{"compound": "BaYAgSe3", "space_group": "Cmcm", "system": "hole-type charge carriers", "method": "r²SCAN+SOC", "thermopower S with 1e+18 carriers/cm³ at 900 K [μV/K]": 636, "thermopower S with 1e+19 carriers/cm³ at 900 K [μV/K]": 440, "thermopower S with 1e+20 carriers/cm³ at 900 K [μV/K]": 253, "thermopower S with 1e+21 carriers/cm³ at 900 K [μV/K]": 104}
{"compound": "Ba2YGaTe5", "space_group": "Cmc21", "system": "electron transport", "method": "HSE06+SOC", "thermopower S with 1e+18 carriers/cm³ at 900 K [μV/K]": -485, "thermopower S with 1e+19 carriers/cm³ at 900 K [μV/K]": -330, "thermopower S with 1e+20 carriers/cm³ at 900 K [μV/K]": -150}